According to r²SCAN, La3Co3Sb (space group P21/m) has a closest Co–Co contact distance of 2.24 Å, a d_NN(La–Co) of 2.78 Å and a d_NN(La–Sb) of 3.38 Å.